First-principles data

[r²SCAN+D3(BJ)] Y10Ga3As3 in P-62m, #189: density of electronic states g(E) within roughly 0.4 eV on either side of the Fermi level = 0.603 states/eV per atom